{"formula": "amorphous SiO2 with 4.1 OH per nm²", "case": "reaction O-H* + Hf(NEtMe)4 → O-Hf(NEtMe)3* + HNEtMe (Hf(NEtMe)4 = tetrakis(ethylmethylamido)hafnium) at a full inhibitor layer of (dimethylamino)trimethylsilane (bound by SiMe3(NMe2) + H* → SiC3H9* + C2H7N; 2.8 per nm²), 1.45 nm² cell", "xc": "r2SCAN+rVV10", "remark": "not checked against measurements; one patch of a glass that a learned potential made; the separated products may be too high; the slab has a lower form", "reaction energy from the separated reactants to the separated products [eV]": 0.24}
{"formula": "gaseous MoHF⁺", "case": "quartet, cation of: fluorohydridomolybdenum", "xc": "ωB97X-D3(BJ)", "Hirshfeld charge of the molybdenum atom [e]": 1.21, "Hirshfeld charge of the hydrogen atom [e]": -0.05, "Hirshfeld charge of the fluorine atom [e]": -0.16, "spin population (Hirshfeld) of the molybdenum atom": 2.89, "spin population (Hirshfeld) of the hydrogen atom": 0.00, "spin population (Hirshfeld) of the fluorine atom": 0.11}
{"formula": "loss of one H atom from adsorbed CH₃CH(CH₃)NC(CH₂)NCH(CH₃)CH₃ to the Ni/Si-terminated NiSi(111) surface, leaving CH₃CH(CH₃)NC(CH₂)NC(CH₃)CH₃* and H*", "xc": "RPBE//rev-vdW-DF2", "remark": "the barrier may be too low, as DFT didn't follow the whole path", "activation energy from the adsorbed reactant [eV]": 1.42}
{"formula": "amorphous oxide of Ga and Zn in the atomic ratio 1:1", "case": "Ga atom (bonded to 4 O; 3.86 Å from the defect) at an O vacancy holding two H (charge +2; as one H on metal and a hydroxyl; the missing O was bonded to 2 Ga and 1 Zn; nearest metals Ga at 1.7 Å, Ga at 2.1 Å, Zn at 2.2 Å, Zn at 3.3 Å and Zn at 3.5 Å)", "xc": "LAK on r2SCAN geometries", "remark": "such values missed their lab check; a learned potential made the glass; the sign means little, as η is near 1", "⁷¹Ga NMR quadrupolar coupling parameter C_Q [MHz]": -14.0}
{"formula": "antipolar orthorhombic (Pbca) ZrO2 with Er on 6.25% of the cation sites and compensating vacancies on 1.56% of the O sites", "case": "stress-free, one quasi-random Zr30Er2O63 cell", "xc": "r2SCAN+rVV10", "mean Bader charge on Er atoms [e]": 2.20, "mean Bader charge on Zr atoms [e]": 2.69, "mean Bader charge on O atoms [e]": -1.35}
{"formula": "SiH₂OH(a) → SiHOH(a) + H(a) on the Si-terminated (112) face of the tetragonal polymorph of MoSi₂", "xc": "harmonic transition-state theory on optB88-vdW//rev-vdW-DF2", "remark": "the same calculation in rev-vdW-DF2 missed its lab check on barriers; the barrier may be too low, as DFT didn't follow the whole path", "log10(kf/s⁻¹) at 200 °C": 5.9, "log10(kf/s⁻¹) at 300 °C": 7.2, "log10(kf/s⁻¹) at 400 °C": 8.1, "log10 of the site-normalized backward rate constant in s⁻¹ at unit coverages, 300 °C": 4.3}
{"formula": "CCHCHCHC* → CCHCHCC* + H* on Mo(110)", "xc": "optB88-vdW//rev-vdW-DF2", "remark": "not checked against measurements", "surface reaction energy ΔE, each adsorbate in its own cell [eV]": -0.32}
{"formula": "Al(acac)I2 adsorbed on Al/Ir-terminated IrAl(110)", "case": "acac: acetylacetonate", "xc": "rev-vdW-DF2", "remark": "some starts fell apart, so it may be short-lived", "maximum C–C bond distance in the adsorbate [Å]": 1.51, "d_max(C-O) within the adsorbate [Å]": 1.41, "d_Al–O of the adsorbed species [Å]": 1.87, "d_max(Al-I) within the adsorbate [Å]": 2.77}
{"formula": "gaseous Si(iBu)F3⁻", "case": "doublet, anion of: trifluoro(isobutyl)silane", "xc": "ωB97X-D3(BJ)", "remark": "the ion is at best metastable", "Hirshfeld charge of the silicon atom [e]": 0.17, "Hirshfeld charge on the isobutyl ligand [e]": -0.29, "lowest Hirshfeld (stockholder) charge at any one fluorine centre [e]": -0.31, "most positive fluorine Hirshfeld atomic charge [e]": -0.27, "spin population (Hirshfeld) of the silicon atom": 0.69, "Hirshfeld spin population on the isobutyl ligand": 0.07}
{"formula": "gas-phase dissociative electron attachment e⁻ + SeEt2 → SeEt + C2H5⁻", "xc": "PBE0-D3(BJ)//ωB97X-D3(BJ)", "remark": "not checked against measurements", "thermochemical reaction threshold ΔE(0 K) [eV]": 2.92}
{"formula": "dissociative electron ionisation of an isolated AlCl₂Br molecule into AlCl₂⁺, atomic bromine and 2 outgoing electrons", "xc": "ωB97M-V//ωB97X-D3(BJ)", "remark": "not checked against measurements", "thermochemical reaction threshold ΔE(0 K) [eV]": 11.97}
{"formula": "Rh atom occupying an Ir site in amorphous Ir₄₅Ta₅₅", "case": "site-averaged", "xc": "PBEsol on r2SCAN geometries", "remark": "not checked against measurements; a learned potential made the glass; only 2 sites gave a value; sites were chosen for an easy hop of the host's atom", "binding energy of the solute–V_Ir pair at neighbouring sites (positive = bound) [eV]": -0.05, "vacancy-mediated migration barrier into an adjacent Ir vacancy [eV]": 1.00}
{"formula": "Ca-substituted perovskite SrTiO₃ (4 Ca on Sr sites per 8 formula units)", "case": "(110)-oriented film, +2% biaxial epitaxial strain, one SQS supercell, P1 symmetry, apc ≤ bpc", "xc": "DFT-PBEsol", "remark": "not checked against measurements; for one orientation of the dopants", "lattice constant a [Å]": 3.838, "b lattice parameter [Å]": 3.924, "lattice constant c [Å]": 3.940, "formula unit volume Vfu [Å3]": 59.32}
{"formula": "amorphous phase of In-Ga-Zn-O with 2:3:1 cation stoichiometry", "case": "O atom (bonded to 1 In and 2 Ga; 2.62 Å from the defect) at an O vacancy holding one H (charge +1; as H on metal; the missing O was bonded to 1 In and 2 Ga; nearest metals Ga at 1.7 Å, In at 2.0 Å, Ga at 2.8 Å, Ga at 2.9 Å and Ga at 3.3 Å)", "xc": "HSE06 on r2SCAN geometries", "remark": "such values missed their lab check; a learned potential made the glass", "¹⁷O quadrupole coupling C_Q (eQV_zz/h) [MHz]": 5.64}
{"formula": "Si(CH₃)₂(OC(CH₃)(CHC(CH₃)(O)))* → Si(CH₃)(OC(CH₃)(CHC(CH₃)(O)))* + CH₃* on the Co(0001) surface", "xc": "optB88-vdW//rev-vdW-DF2", "remark": "not checked against measurements", "surface reaction energy ΔE, each adsorbate in its own cell [eV]": -0.06}
{"formula": "SiClI₃(a) → SiI₃(a) + Cl(a) on the Si-terminated (112) face of the tetragonal polymorph of WSi₂", "xc": "r2SCAN+rVV10//rev-vdW-DF2", "remark": "not checked against measurements; an adsorbate has partly split", "surface reaction energy ΔE, each adsorbate in its own cell [eV]": -1.51}
{"formula": "gas-phase DEA channel Ni(C₂H₄)(CO) + e⁻ → Ni(C₂H₄)⁻ + CO", "xc": "ωB97M-V//ωB97X-D3(BJ)", "remark": "not checked against measurements", "thermochemical reaction threshold ΔE(0 K) [eV]": 1.67}
{"formula": "P21/c ZrO₂ with 6.25% of the cations replaced by La, charge-balanced by O vacancies at 1.56% site concentration", "case": "fully relaxed, single Zr₃₀La₂O₆₃ SQS", "xc": "DFT-r2SCAN", "remark": "not checked against measurements", "total energy relative to the ferroelectric orthorhombic phase (Pca21) [meV per formula unit]": -23.6}
{"formula": "β-trisilicon tetranitride", "case": "N_Si, defect charge of -3", "xc": "DFT-r2SCAN", "remark": "such values missed their lab check", "N 1s XPS binding energy shift from the pristine host (initial-state approximation, one atom 3.1 Å away from the defect center) [eV]": -1.54, "N 1s XPS binding energy shift from the pristine host (initial-state approximation, one atom 3.4 Å away from the defect center) [eV]": -1.50}
{"formula": "amorphous phase of In-Ga-Zn-O with 1:1:4 cation stoichiometry", "case": "O atom (bonded to 4 Zn; 3.48 Å from the defect) at an O vacancy (charge 0; the missing O was bonded to 1 Ga and 2 Zn; nearest metals Zn at 1.5 Å, Ga at 1.6 Å, Zn at 1.8 Å, Zn at 3.4 Å and In at 3.6 Å)", "xc": "DFT-r2SCAN", "remark": "such values missed their lab check; a learned potential made the glass; the sign means little, as η is near 1", "¹⁷O quadrupole coupling C_Q (eQV_zz/h) [MHz]": -2.53, "quadrupolar asymmetry parameter ηQ": 0.96}
{"formula": "ZrF₄ adsorbed on hydroxylated α-Al₂O₃(0001) with 15.3 × 10¹⁴ bridging OH per cm²", "case": "adsorbed as the whole molecule, 0.73 per square nanometre", "xc": "r2SCAN+rVV10 in VASP", "remark": "not checked against measurements", "ΔE_ads (negative means binding) [eV]": -2.40}
{"formula": "Mo in place of one Si atom 0.6 Å below the Ni-terminated δ-Ni2Si(100) surface", "case": "axes b < a < c", "xc": "BEEF-vdW on rescaled rev-vdW-DF2 geometries", "remark": "the same calculation in rev-vdW-DF2 missed its lab check on pure metals; the clean slab may be magnetic", "ΔE_sub (Mo from Mo(s), Si to Si(s)) [eV]": 2.54}
{"formula": "monoclinic ZrO2", "sg": "P21/c", "case": "Hf migration by the vacancy mechanism, path: the lowest for long-range travel along one line, on Zr's site, paired with a vacancy of Zr, charge -4", "xc": "DFT-r2SCAN", "remark": "a rival form or path lies close; not checked against measurements", "migration volume ΔVm = ∂Em/∂P [Å3]": -4.8, "strain derivative of the migration barrier for biaxial strain in the (001) plane (tensile positive) [meV/%]": -4, "slope of the hopping barrier versus tensile strain for uniaxial loading along [100] [meV/%]": 14}
{"formula": "interstitial N atom beneath the W(110) surface", "case": "weakest-bound N at 5.3 atoms/nm² (3/cell), most stable site at 2.15–4.3 Å depth, others still adsorbed", "xc": "rev-vdW-DF2", "Δr_max of the host atoms (due to all N in the cell) [Å]": 0.51, "total host strain energy E_strain from all N atoms in the cell [eV]": 2.41}